Calculated properties

Compound	Space group	Case	Functional	Remark	Result
Ni3Si	Pm-3m	Zr migration by the vacancy mechanism, on Ni's site, paired with a vacancy of Ni	r2SCAN	-	Bader charge of Zr in the lowest-energy configuration 1.57 e; magnetic moment of Zr in the lowest-energy state 0 μ_B; relaxation volume in the lowest-energy state 8.9 Å^3; shortest Zr-Ni distance in the lowest-energy state 2.41 Å; shortest Zr-Si distance in the lowest-energy state 2.59 Å
amorphous Si2N2O slab with 1.7 NH2/nm², 3.4 OH/nm² and 3.4 NH/nm² on its surface	-	Zr atom (bonded to 4 Cl, and to 2 N of the surface) of intact adsorbed ZrCl4, surface coverage 0.85 nm⁻²	r2SCAN on r2SCAN+rVV10 geometries	one small patch, and a learned potential made the glass; the surface is metastable, as it has a lower form	Bader effective charge of zirconium in the ground state 2.42 e; Q_Bader of Zr (final state, incl. core-hole charge) 2.35 e; adsorbate's uptake of Bader electrons in response to core ionisation (overstates the charge transfer) 0.24